Y3GdCOCl4 (space group No. 156); HSE06; computed Eg^dir: 0.31 eV